We ran DFT-r2SCAN on a (001) slab of ScNbGe [P4/nmm] (t_film = 22.1 Å) and found that its E_vac − EF is 2.61 eV.

When HfSnS4 [Pmc21] is calculated with DFT (LDA), the calculated E_gap is 0.19 eV.

When ScZrTaO6 [P42nm] is calculated with r2SCAN+D3(BJ), the mean atomic volume is 12.1 Å³ per atom.

We ran DFT-PBEsol on a (110) slab of ScZrRh2 [Fm-3m] (t_film = 11.4 Å) and found that its E_vac − EF is 4.06 eV.

When a (100) slab of Cd2SnGeAs4 [I-42m] (t_film = 8.8 Å) is calculated with r2SCAN+D3(BJ)-ATM, the electron affinity (EA) is 4.87 eV.

We ran MACE-MPA-0 (machine-learned potential) on CaCu2GaGe [Imm2] and found that its incompressibility is 69 GPa.

When the (110) surface of IrCo2Al [P4/mmm] (9.2 Å film) is calculated with DFT-r2SCAN, the surface energy σ is 1.81 J m-2.

We ran DFT-PBEsol on a neutral missing Ti atom in TiRhAl5 [P4/mmm] (28-atom supercell, referenced to the pure elements) and found that its energy of formation is 1.51 eV.

We ran DFT-r2SCAN on a neutral La vacancy (next to 4 Ge, 4 La, 8 Ni and 6 P) in La2Ni4GeP3 [P4mm] (30-atom cell) and found that its average outward displacement of the defect's nearest neighbors is -0.030 Å and its maximum host-atom displacement Δr_max is 0.099 Å.

We ran DFT (LDA) on a (100) slab of Cr3Rh4 [I4/mmm] (t_film = 5.3 Å) (remark: doubtful: the cells may differ in a second way, such as a distortion that only some of them made, so their differences needn't come from the stated change) and found that its density of states within about 0.2 eV of the Fermi energy is 1.266 states/eV per atom.

When a Sc-on-Zr substitution (7-fold site) in Zr5InPb3 [P63/mcm] (on 1 of 20 sublattice sites) is calculated with SevenNet-0 (machine-learned potential), the substitution energy E_sub is -0.45 eV.

We ran DFT-r2SCAN on Mn substituting for Ni in L12 Ni3Fe [Pm-3m] (1 in 24) and found that its substitution energy E_sub is 0.18 eV.

When neutral Nb on the Ta site in TaNb3V2C3 [P3m1] (supercell size: 36 atoms) is calculated with DFT-HSE06, the density of states within about 0.4 eV of the Fermi energy is 0.309 states/eV per atom.

We ran MACE-MPA-0 (machine-learned potential) on Hf3ZrTiSe10 [Cm] (remark: doubtful: it includes the strain energy of another functional's geometry) and found that its heat of formation is -1.29 eV per atom.

We ran DFT (LDA) on a neutral Pb vacancy (next to 4 S and 2 Se) in Pb3Sn2SSe4 [I4/mmm] (30-atom cell, from the pure elements) (remark: doubtful) and found that its energy of formation is 1.73 eV.

We ran PET-OMAD-S (machine-learned potential) on a neutral O vacancy (site 1 of 3) in MgO [Ibam] (48-atom cell, Mg-rich) and found that its energy of formation is 1.28 eV.

We ran DD-RSH-CAM on β-mercury tetraborate and found that its calculated energy separation between the highest filled and lowest empty states is 5.114 eV.

We ran PET-OMat-S (machine-learned potential) on SrGaAlSe4 [P4/nbm] and found that its C44 is 15.36 GPa, its VRH Poisson's ratio is 0.246, its longitudinal sound velocity vl (polycrystalline) is 3.324 km s⁻¹, its transverse wave speed cT in a polycrystalline solid is 1.930 km s⁻¹ and its Debye temperature from elastic constants is 210.6 K.

When V8AlGa3 [Immm] is calculated with PET-MAD-S 1.6 (machine-learned potential), the heat of formation is -0.22 eV per atom.

We ran DFT-r2SCAN on a (010) slab of RhNbO4 [P2/c] (t_film = 17.1 Å) and found that its electron affinity (EA) is 5.81 eV.

When S substituting for O (site 4 of 6) in RbMnO2 [P-1] (1 in 12) is calculated with DFT-PBEsol (remark: not the ground state), the net spin magnetisation per cell is 24 μ_B and the highest spin moment of any atom is 3.232 μ_B.

We ran optPBE-vdW on Y5Rh2O12 [C2/m] (remark: doubtful: it includes the strain energy of another functional's geometry) and found that its heat of formation is -2.88 eV per atom.

When YCrPt6 [P4/mmm] is calculated with DFT-r2SCAN, the lattice parameter a is 3.998 Å and the cell length c is 8.033 Å.

When neutral Ag on the Ga site (site 1 of 2) in Ag12Ga3Sn [P4/mmm] (32-atom supercell, referenced to the pure elements) is calculated with r2SCAN+SOC (remark: doubtful: it includes the strain energy of another functional's geometry), the energy of formation is -0.23 eV.

When Cs2TcBr6 [Fm-3m] is calculated with DFT-r2SCAN, the lattice parameter a is 10.71 Å, the crystallographic density Dx is 4.552 g/cc, the average nearest-neighbor distance ⟨dNN⟩ is 2.798 Å and the shortest interatomic contact is 2.514 Å.

When NbMo2Se2Te4 [P3m1] is calculated with optB88-vdW, the density of states within about 0.4 eV of the Fermi energy is 0.501 states/eV per atom.

When BaPd5 [P6/mmm] is calculated with PBEsol+DMFT, the largest paramagnetic-state d-shell local moment at long times is 0.082 μ_B and the largest instantaneous d-shell magnetic moment is 0.623 μ_B.

When a Sb-on-As substitution in In3AsSSe2 [Pmn21] (on 1 of 4 sublattice sites) is calculated with DFT-HSE06, the calculated maximum gap around the Fermi energy is 1.023 eV and the calculated energy separation between the highest filled and lowest empty states is 1.023 eV.

When the (100) surface of La3Ni2Ge2 [Immm] (8.5 Å film) is calculated with DFT-r2SCAN, the average nearest-neighbor distance ⟨dNN⟩ is 2.625 Å, the extent of the slab's atomic coordinates along the surface normal is 6.565 Å and the shortest interatomic contact is 2.277 Å.

When Mg3ZnAg2F10 [Cm] is calculated with DFT-HSE06, the crystallographic density Dx is 4.390 g/cc, the average nearest-neighbor distance ⟨dNN⟩ is 2.047 Å, the lattice parameter a is 10.39 Å, the cell length b is 3.908 Å, the cell length c is 10.13 Å and the lattice angle β of the conventional cell is 90.32 degrees.

We ran DFT-r2SCAN on Hg2SrZnO4 [P2/m] and found that its mixing enthalpy with respect to R-3m HgZnO2 and R-3m HgSrO2 is 77.36 meV/atom.

When Sc2ZnGa [P4/mmm] is calculated with DFT-r2SCAN, the lattice parameter a is 4.704 Å and the cell length c is 3.342 Å.